Computed values

* FeCo4Ni7 in P-1, no. 2, (001) surface plane, 18.0 Å thin film: HSE06 hybrid DFT density of states within about 0.2 eV of the Fermi level 0.207 states/eV per atom, spin polarisation near the Fermi level 16.35 %, largest spin moment on one atom 3.377 μB
* FrKCl2 in R-3m, no. 166: r2SCAN+D3(BJ) theoretical band gap 5.16 eV
* Ag3PSe4 in Pmn2_1, no. 31: DFT (PBEsol) bulk modulus 48 GPa
* manganese dibromide (MnBr2) in P6_3mc, no. 186, 2D sheet, 3 monolayers: HSE06 hybrid DFT (remark: doubtful) ionization potential 7.10 eV
* Nb3VTe8, antimony-on-tellurium substitution (next to 2 Nb and 1 V) in a sheet, 4.17% Sb-doped: HSE06 hybrid DFT (remark: not the ground state; doubtful: this k-mesh is coarse for a metal) work function 4.90 eV
* In7Sn3 in P6_3mc, no. 186, lead-on-indium substitution (6-fold site), 1-in-28 replacement: PET-OMat-S (machine-learned potential) substitution energy 0.10 eV
* calcium scandium oxide (CaSc2O4) in Cmcm, no. 63, sodium-on-calcium substitution, 1-in-6 replacement: HSE06 hybrid DFT theoretical widest gap near the Fermi level 4.421 eV, theoretical gap between filled and empty levels 0.000 eV
* CuGa2AsTe2, (100) surface slab, ≈10-Å-thick layer with the outermost As substituted by Bi, indices in the ordered crystal's lattice basis: DFT (PBEsol) density of states within about 0.2 eV of the Fermi level 0.132 states/eV per atom